## initially clean diamond(100)-(2×1) with symmetric dimers after adsorption of 7.9 O atoms per nm², 1.01 nm² surface cell
r2SCAN+rVV10 results
remark: a rebuilt layer, which a real surface needn't reach; from a provisional projection; r2SCAN+rVV10's magnetism here may be an artefact
mean O-C ICOHP (added O bonded to 2 C): -10.14 eV
mean O-C bond order ICOBI (added O bonded to 2 C): 0.91